First-principles data

| Compound | Symmetry | Theory | Enthalpy of formation [eV atom⁻¹] |
|---|---|---|---|
| BrCl2Pu | Cc | r2SCAN+U | -2.2 |